| Compound | Symmetry | System | Functional | Remark | Result |
|---|---|---|---|---|---|
| gamma-gallium(II) selenide | No. 160 | Cr on the Ga site (site 1 of 2), 1 in 14 | rVV10 | - | net μ_spin per cell 3 Bohr magnetons; largest single-site spin moment (m_max) 2.859 Bohr magnetons |
| wurtzite beryllia | - | Ag on the Be site, 1 in 18 | DFT-PBEsol | - | net μ_spin per cell 0.999 Bohr magnetons; largest single-site spin moment (m_max) 0.359 Bohr magnetons |
| VNCl4 | No. 2 | neutral antisite Cl on the N sublattice, 36-atom cell | rVV10 | - | net μ_spin per cell 2 Bohr magnetons; largest single-site spin moment (m_max) 1.610 Bohr magnetons |
| AmSb | R-3m | Ga substituting for Sb, 1 in 14 | MS-PBEl | - | net μ_spin per cell 0.000 Bohr magnetons; largest single-site spin moment (m_max) 6.523 Bohr magnetons |
| Sr3CaFe4O12 | Amm2 | K substituting for Sr (site 3 of 3), 1 in 6 | DFT-HSE06 | doubtful | net μ_spin per cell 31 Bohr magnetons |
| NbSe2Cl2 | No. 2 | W on the Nb site, 1 in 6 | MS0 | - | net μ_spin per cell 0.999 Bohr magnetons; largest single-site spin moment (m_max) 0.197 Bohr magnetons |
| cadmium indium oxide | No. 141 | Ag on the Cd site, 1 in 4 | DFT-r2SCAN | - | net μ_spin per cell 1 Bohr magnetons; largest single-site spin moment (m_max) 0.357 Bohr magnetons |
| AtCl3 | No. 36 | O on the Cl site (site 3 of 3), 1 in 24 | r²SCAN+D3(BJ) | - | net μ_spin per cell 1.001 Bohr magnetons; largest single-site spin moment (m_max) 0.389 Bohr magnetons |
| potassium niobium oxide | No. 99 | Co on the Nb site, 16.7% Co | DFT-PBEsol | - | net μ_spin per cell 1.996 Bohr magnetons; largest single-site spin moment (m_max) 1.055 Bohr magnetons |
| NbCr2Se6 | - | neutral antisite Nb on the Cr sublattice in a sheet, 27-atom cell | DFT-r2SCAN | doubtful | net μ_spin per cell 12.74 Bohr magnetons |
| wurtz-stannite Ag2CdGeS4 | - | W on the Ag site, 1 in 8 | TM | - | net μ_spin per cell 0.945 Bohr magnetons; largest single-site spin moment (m_max) 0.578 Bohr magnetons |
| In4Ga3Sb7 | No. 8 | neutral antisite Sb on the Ga sublattice (site 1 of 3), 42-atom cell | DFT-PBEsol | doubtful | net μ_spin per cell 0.444 Bohr magnetons; largest single-site spin moment (m_max) 0.053 Bohr magnetons |
| Al6N5As | No. 146 | Si on the As site, 1 in 4 | DFT-PBEsol | - | net μ_spin per cell 1 Bohr magnetons; largest single-site spin moment (m_max) 0.213 Bohr magnetons |
| Y3TaO7 | Cmcm | Hf substituting for Ta, 1 in 4 | DFT-PBEsol | doubtful | net μ_spin per cell 0.126 Bohr magnetons; largest single-site spin moment (m_max) 0.079 Bohr magnetons |
| strontium nickel tungstate | No. 87 | Zn on the Ni site, 1 in 4 | DFT-r2SCAN | - | net μ_spin per cell 6 Bohr magnetons; largest single-site spin moment (m_max) 1.689 Bohr magnetons |
| Ga3Al3P4As2 | No. 115 | Hg on the Ga site (next to 4 As), 1 in 12 | r²SCAN+rVV10 | doubtful | net μ_spin per cell 0.331 Bohr magnetons; largest single-site spin moment (m_max) 0.042 Bohr magnetons |